Simulation summary

Task: estimate the r²SCAN+rVV10 result for Na$_{2}$YCl$_{5}$ [#63].
Answer: mean Bader basin volume (Na) 9.5 Å³, mean Bader basin volume (Y) 14.2 Å³ and mean Bader basin volume (Cl) 36.0 Å³